## Al0.25Ga0.75N(0001) with an overlayer of Al2O3, N atom (bonded to 1 H at 1.02 Å, 1 Al at 1.91 Å and 2 Ga at 1.96 to 1.97 Å; 1.1 Å into the Al0.25Ga0.75N from the interface at the N face (000-1) of Al0.25Ga0.75N) in a stack
HSE06 results
remark: one small model of the interface; the glass has partly ordered
intrinsic-atomic-orbital (IAO) charge of N (ground state): -0.87 e

## Al2O3 on Si3N4 (both amorphous), N atom (bonded to 3 Si at 1.68 to 1.75 Å; 3.9 Å into the amorphous Si3N4 from the interface) in a stack
HSE06 results
remark: one small model of the interface
intrinsic-atomic-orbital (IAO) charge of N (ground state): -1.15 e

## nitrided SiO2 on Si0.75Ge0.25(110) strained to Si, N atom (bonded to 3 Si at 1.73 to 1.74 Å; 2.7 Å into the amorphous SiO2 from the interface) in a stack
HSE06 results
remark: one small model of the interface
intrinsic-atomic-orbital (IAO) charge of N (ground state): -1.14 e

## Si3N4/Al0.25Ga0.75N (polar faces), N atom (bonded to 3 Si at 1.69 to 1.76 Å; 1.6 Å into the amorphous Si3N4 from the interface at the N face (000-1) of Al0.25Ga0.75N) in a stack
HSE06 results
remark: one small model of the interface
intrinsic-atomic-orbital (IAO) charge of N (ground state): -1.09 e

## Si3N4 on the polar faces of GaN, N atom (bonded to 1 H at 1.04 Å, 2 Si at 1.78 to 1.89 Å and 1 Ga at 2.20 Å; 1.5 Å into the amorphous Si3N4 from the interface at the Ga face (0001) of GaN) in a stack
HSE06 results
remark: one small model of the interface
intrinsic-atomic-orbital (IAO) charge of N (ground state): -0.91 e

## SiO2 on the polar faces of 4H-SiC, added N atom (bonded to 1 C at 1.28 Å and 1 Si at 1.67 Å with an angle of 126°; 4.2 Å into the 4H-SiC from the interface at the Si face (0001) of 4H-SiC) at a C vacancy with 3 N in place of 3 Si beside it (charge -3; 3.8 Å into the 4H-SiC from the interface at the Si face (0001) of 4H-SiC) in a stack
HSE06 results
remark: one small model of the interface; includes a wider rearrangement of the stack; atoms move off their sites
intrinsic-atomic-orbital (IAO) charge of N (ground state): -0.68 e

## HfO2 on InGa3Zn2O8 (both amorphous), added N atom (bonded to 2 Ga at 1.91 Å and 1 In at 2.17 Å; 6.4 Å into the amorphous InGa3Zn2O8 from the interface) at an O vacancy with added N (charge 0; spin moment 1 μB; 6.4 Å into the amorphous InGa3Zn2O8 from the interface) in a stack
HSE06 results
remark: one small model of the interface
intrinsic-atomic-orbital (IAO) charge of N (ground state): -0.62 e

## SiO2 over Si3N4, N atom (bonded to 3 Si at 1.73 to 1.79 Å; 4.9 Å from the defect's centre; 3.1 Å into the amorphous Si3N4 from the interface) at an O vacancy (charge 0; 0.4 Å into the amorphous Si3N4 from the interface) in a stack
HSE06 results
remark: one small model of the interface
intrinsic-atomic-orbital (IAO) charge of N (ground state): -1.10 e

## HfO2 on In2O3 (both amorphous), added N atom (bonded to 1 H at 1.02 Å, 1 O at 1.40 Å and 2 In at 2.13 to 2.16 Å; 1.1 Å into the amorphous In2O3 from the interface) at an O vacancy with added NH (charge +2; 1.3 Å into the amorphous In2O3 from the interface) in a stack
HSE06 results
remark: one small model of the interface; includes a wider rearrangement of the stack
intrinsic-atomic-orbital (IAO) charge of N (ground state): -0.44 e

## Si3N4 layer on the (001) surface of silicon, N atom (bonded to 3 Si at 1.74 to 1.76 Å; 5.9 Å from the defect's centre; 0.8 Å into the amorphous Si3N4 from the interface) at a Si vacancy with added 2 H (charge 0; 4.3 Å into the Si from the interface) in a stack
HSE06 results
remark: one small model of the interface
intrinsic-atomic-orbital (IAO) charge of N (ground state): -1.11 e